Calculated properties

PET-OMat-S (machine-learned potential) run on Al2 Ni3 Zn1 (P4/mmm), Pb dopant on an Al site (Pb_Al), 1 in 8 finished: substitution energy = 3.00 eV
vdW-DF2 run on CaMgSn (P4/nmm), Bi substituting for Sn, 1 in 8 (remark: doubtful: it includes the strain energy of another functional's geometry) finished: substitution energy = 0.06 eV
r²SCAN run on HfTiAsP (P63mc), Te substituting for P, 1 in 8 finished: substitution energy = 2.34 eV
HSE run on Al6 Y1 (P4/nbm), Sr dopant on an Y site (Sr_Y), 1 in 4 finished: substitution energy = 1.14 eV
GGA-PBEsol run on B2 Fe1 Nb2 (P4/mbm), Pt dopant on a Fe site (Pt_Fe), 1 in 6 finished: substitution energy = 0.10 eV
r²SCAN run on Al1 Ni6 Zr1 (P4/mmm), Cu dopant on a Ni site (Cu_Ni) (next to 4 Al and 8 Ni), 1 in 24 finished: substitution energy = 0.04 eV
MACE-MPA-0+D3(BJ) (machine-learned potential) run on Bi2 O10 Se3 (C2/c), In dopant on a Se site (In_Se) (4-fold site), 1 in 6 finished: substitution energy = 0.21 eV
GGA-PBEsol run on ordered Hf0.5Zr0.5Al2 (F-43m), Nb dopant on a Zr site (Nb_Zr), 1 in 4 finished: substitution energy = 0.84 eV
HSE run on As2 Bi1 Sb1 (Pm), Si dopant on an As site (Si_As) (next to 2 Bi and 4 Sb), 1 in 16 (remark: doubtful: it includes the strain energy of another functional's geometry) finished: substitution energy = 0.82 eV
BEEF-vdW run on Mo8 Ta1 Ti3 (Immm), Cr dopant on a Mo site (Cr_Mo) (next to 9 Mo, 2 Ta and 3 Ti), 1 in 24 (remark: doubtful: it includes the strain energy of another functional's geometry) finished: substitution energy = 0.44 eV
BLYP run on SrPtPd2As (C2/m), Ba substituting for Sr, 1 in 6 (remark: doubtful: it includes the strain energy of another functional's geometry) finished: substitution energy = 0.22 eV
GGA-PBEsol run on TaNbCN (P3m1), Cl substituting for N (site 3 of 3), 1 in 12 finished: substitution energy = 4.86 eV
PET-OMAD-S (machine-learned potential) run on AlB2-type VB2, S dopant on a B site (S_B), 1 in 16 finished: substitution energy = 4.79 eV
r2SCAN+SOC run on Al5 Ta1 Ti4 (P4/mmm), Ga dopant on an Al site (Ga_Al) (site 2 of 3), 1 in 20 (remark: doubtful: it includes the strain energy of another functional's geometry) finished: substitution energy = 0.00 eV
r2SCAN+rVV10 run on Hf2 S10 V1 Zr2 (C2/m), Ga dopant on a Zr site (Ga_Zr), 1 in 4 (remark: doubtful: it includes the strain energy of another functional's geometry) finished: substitution energy = 4.31 eV
SevenNet-0+D3(BJ) (machine-learned potential) run on ilmenite CdSnO3 (R-3), Br substituting for O, 1 in 24 finished: substitution energy = 2.75 eV